Simulation summary

At the r2SCAN + spin-orbit coupling level, K3Bi3TiS8 (R-3m, #166) shows a valence-band spin splitting of 0.00 meV, a valence-band linear Rashba/Dresselhaus spin-splitting coefficient of 0.00 eV Å, a spin-splitting energy ΔE (CB) of 0.00 meV and a linear spin-splitting coefficient of the conduction band of 0.00 eV Å.

According to r2SCAN + spin-orbit coupling, C13H10N2O2 (P-1, #2) has a valence-band spin splitting of 0.00 meV, a valence-band linear Rashba/Dresselhaus spin-splitting coefficient of 0.00 eV Å, a spin-splitting energy ΔE (CB) of 0.00 meV and a linear spin-splitting coefficient of the conduction band of 0.00 eV Å.

According to r2SCAN + spin-orbit coupling, CaMg2Ga2N4 (Cm, #8) has a valence-band spin splitting of 3 meV and a spin-splitting energy ΔE (CB) of 0.00 meV.

According to r2SCAN + spin-orbit coupling, MgTa2N4 (Cmcm) has a valence-band spin splitting of 0.00 meV, a valence-band linear Rashba/Dresselhaus spin-splitting coefficient of 0.00 eV Å, a spin-splitting energy ΔE (CB) of 0.00 meV and a linear spin-splitting coefficient of the conduction band of 0.00 eV Å.